When CoFe(100) (#65) (slab thickness = 5.6 Å) is calculated with r2SCAN meta-GGA (remark: doubtful: it includes the strain energy of another functional's geometry), the surface energy is 2.8 J/m2. When a neutral V_Pd center in Pd2Si (#139) (24-atom supercell at +1.5% (001) epitaxial strain) is calculated with DFT (PBEsol), the mean outward shift of the defect site's first shell of neighbours is -0.026 Å and the largest shift of a host atom is 0.053 Å. We ran HSE06@PBE on the (110) surface of zinc-blende CdTe (F-43m) (13.8 Å film) and found that its calculated smallest direct gap is 1.960 eV. As measured, bulk CdTe (zincblende, F-43m) has a band gap of 1.49 eV (298 K, direct). We ran r2SCAN meta-GGA on Ge5C3 (P-43m) and found that its shear modulus (Hill average) is 108.5 GPa, its Young's modulus (Hill average) is 257.7 GPa, its highest zone-centre vibration of the computed cell is 615.0 cm⁻¹, its energy of mixing from C and Ge in the Fd-3m structure is 571.6 meV/atom, its Poisson's ratio (Hill average) is 0.188 and its Vickers hardness (empirical estimate) is 16.38 GPa. When Li2Mg4CoAu(11-20) (#166) (slab thickness = 9.0 Å) is calculated with WC, the work function is 3.4 eV. We ran WC on InGa2P3(010) (#44) (slab thickness = 11.8 Å) (remark: doubtful: it includes the strain energy of another functional's geometry) and found that its surface energy is 0.8 J/m2. We ran DFT (PBE) on GaAl2NAs2(100) (#44) (slab thickness = 3.8 Å) and found that its mean distance to the nearest neighbour is 2.036 Å, its distance between the film's outermost nuclei is 2.946 Å and its shortest distance between two atoms is 1.830 Å. We ran DFT-LDA on a vanadium substitutional on Cr (site 2 of 3) in Cr5Te8 (#164) (10% V-doped) and found that its density of states within about 0.4 eV of the Fermi level is 0.572 states/eV per atom, its spin polarisation near the Fermi level is 39.14 %, its net spin moment of the cell is 25.43 μB and its largest spin moment on one atom is 3.435 μB.